| Formula | Space group | System | Theory | Remark | Result |
|---|---|---|---|---|---|
| Mg4Rh5Ge | P4/mmm | (110) surface, 6.5 Å film | r²SCAN | - | average nearest-neighbor distance ⟨d<sub>NN</sub>⟩ 2.592 angstrom; separation of the film's two opposite outermost atomic planes 4.478 angstrom; shortest interatomic distance 2.437 angstrom |
| (11-20)-oriented Cu<sub>7</sub>Al surface | No. 166 | 6.4-Å-thick slab | LDA | doubtful: it includes the strain energy of another functional's geometry | surface energy σ 1.8 J m-2 |
| TiRuCoGe | F-43m | neutral Co vacancy, 32-atom cell | r²SCAN | doubtful | D(E) averaged from about 0.4 eV below to about 0.4 eV above E<sub>F</sub> 0.350 states/eV per atom; spin polarisation of the electronic states near the Fermi level 69.65 %; M<sub>tot</sub> per cell 5.095 Bohr magnetons; maximum spin magnetic moment on a single atom 1.157 Bohr magnetons |
| NbS | No. 164 | Zr incorporated on the Nb sublattice, 1 of 18 replaced | GFN1-xTB (tight binding) | - | D(E) averaged from about 0.4 eV below to about 0.4 eV above E<sub>F</sub> 1.707 states/eV per atom |
| SrCuMnTe3 | P21/m | - | MACE-MPA-0 (machine-learned potential) | without LO-TO splitting | highest Γ-point phonon frequency 173 cm-1 |
| (010)-oriented ordered In<sub>0.5</sub>Al<sub>0.5</sub>P<sub>0.5</sub>As<sub>0.5</sub> surface | No. 25 | 10.2-Å-thick slab | HSE06 | - | calculated lowest direct bandgap 2.005 eV |
| (010)-oriented MgCu<sub>2</sub>SiSSe<sub>3</sub> surface | No. 8 | 4.0-Å-thick slab | r²SCAN | - | electron affinity 3.2 eV |
| (11-20)-oriented LiLuSTe surface | No. 156 | 10.2-Å-thick slab | AM05 | doubtful: it includes the strain energy of another functional's geometry | surface energy σ 0.6 J m-2 |
| La<sub>3</sub>Ir<sub>3</sub>Ga<sub>2</sub> | No. 11 | neutral La-site vacancy (8-fold site), 32 atoms per supercell, pure elements as reference | SOGGA | doubtful: it includes the strain energy of another functional's geometry | E<sub>f</sub> 3.9 eV |
| SiCo<sub>3</sub>Ge<sub>2</sub> | No. 191 | - | PET-OMat-S (machine-learned potential) | - | volume per atom 14 Å³ per atom |
| Ti<sub>3</sub>Ni<sub>2</sub>Au<sub>3</sub> | No. 189 | Ta incorporated on the Ti sublattice, 1 of 9 replaced | PBEsol | doubtful: the average over energy may be far from the value at the Fermi level itself, and can even change the other way | D(E) averaged from about 0.4 eV below to about 0.4 eV above E<sub>F</sub> 0.903 states/eV per atom |
| LaRuGe3 | I4mm | As substituting for Ge (5-fold site), 1 in 15 | HSE06 | - | D(E) averaged from about 0.4 eV below to about 0.4 eV above E<sub>F</sub> 0.304 states/eV per atom |
| WPt<sub>9</sub>In<sub>2</sub> | No. 123 | Zn incorporated on the Pt sublattice (site 1 of 4), 11.1% Zn doping | r²SCAN-L | - | D(E) averaged from about 0.4 eV below to about 0.4 eV above E<sub>F</sub> 0.651 states/eV per atom |
| K<sub>2</sub>LaO<sub>6</sub>I | No. 225 | N incorporated on the O sublattice, 4.17% N doping | HSE06 | doubtful: the cells may be in different spin or electronic states, so their differences needn't come from the stated change | calculated widest band gap in the vicinity of the Fermi level 2.294 eV; calculated energy gap between occupied and unoccupied states 2.294 eV |
| Au8CuGe2 | C2/m | neutral N interstitial, 33-atom cell | EV93 | - | D(E) averaged from about 0.4 eV below to about 0.4 eV above E<sub>F</sub> 0.305 states/eV per atom |
| NiAg2Zn5 | I4/mmm | neutral Ni vacancy, 32-atom cell, from the pure elements | HSE06 | doubtful: it includes the strain energy of another functional's geometry | E<sub>f</sub> 0.9 eV |
| (100)-oriented PuPt<sub>2</sub>Si<sub>2</sub> surface | No. 129 | 4.2-Å-thick slab | PBEsol | not the ground state | magnetic moment 1.1 Bohr magnetons per atom |
| BeZnTe<sub>2</sub> | No. 122 | Ga incorporated on the Zn sublattice, 1 of 8 replaced | HSE06 | doubtful: it includes the strain energy of another functional's geometry | substitutional energy 1.5 eV |
| K<sub>2</sub>AgAuZrTe<sub>4</sub> | No. 21 | - | SCAN+rVV10 | - | ΔH<sub>f</sub> -0.8 eV per atom |
| Pt<sub>5</sub>Se<sub>4</sub> | No. 14 | - | PBEsol | - | D(E) averaged from about 0.4 eV below to about 0.4 eV above E<sub>F</sub> 0.327 states/eV per atom |
| Nb<sub>3</sub>CrFe<sub>8</sub> | No. 8 | Au incorporated on the Fe sublattice (site 1 of 4), 1 of 24 replaced | PBEsol | doubtful: the cells may be in different spin or electronic states, so their differences needn't come from the stated change | substitutional energy 1.4 eV |
| Fr<sub>5</sub>PtPoO<sub>2</sub> | No. 123 | - | r²SCAN | - | a-axis length 6.131 angstrom; unit-cell parameter c 9.969 angstrom |
| Ti<sub>3</sub>TaAl<sub>4</sub> | No. 12 | Ga incorporated on the Al sublattice (site 1 of 2), 1 of 16 replaced | r²SCAN | - | substitutional energy -0.1 eV |
| SrCuNiP2 | I-4m2 | (100) surface, 8.0 Å film | SevenNet-l3i5 (machine-learned potential) | - | surface energy σ 0.7 J m-2 |
| Ca<sub>2</sub>AlBiO<sub>6</sub> | No. 14 | Sn incorporated on the Bi sublattice, 1 of 4 replaced | BEEF-vdW | - | calculated energy gap between occupied and unoccupied states 0.000 eV |
| Ir<sub>2</sub>O<sub>2</sub>F<sub>3</sub> | - | (001) thin film, thickness ≈ 11 Å, indices referred to the ordered cell, Cl substituted for the outermost F | LDA | - | vacuum work function 6.3 eV |
| (010)-oriented LiCrGe<sub>2</sub>O<sub>6</sub> surface | No. 15 | 8.5-Å-thick slab | PBEsol+DMFT | - | largest lasting magnetic moment of any d shell in the paramagnetic regime 2.931 Bohr magnetons; largest unscreened (instantaneous) d-shell local moment 3.066 Bohr magnetons |
| Co<sub>2</sub>Ni<sub>3</sub>Si<sub>10</sub> | No. 139 | - | PBEsol | - | bulk modulus K 178 GPa |
| MgSeO4 | I-4 | S substituting for O, 1 in 16 | HSE06 | - | a-axis length 5.463 angstrom; unit-cell parameter c 7.908 angstrom; average distance from the dopant site to its nearest neighbor 2.104 angstrom; relative variation of the volume per atom 2.123 % |
| BZrN<sub>2</sub>Cl | No. 119 | - | LDA | - | calculated electronic band gap 2.5 eV |
| Zr2TiNi | P4mm | - | r²SCAN | - | a-axis length 3.102 angstrom; unit-cell parameter c 7.514 angstrom; ρ 6.639 g/cm³; average nearest-neighbor distance ⟨d<sub>NN</sub>⟩ 2.741 angstrom; shortest interatomic distance 2.556 angstrom |
| Ga4BAs3Sb2 | Cm | neutral Sb interstitial, 30-atom cell | HSE06 | - | calculated energy gap between occupied and unoccupied states 0.000 eV |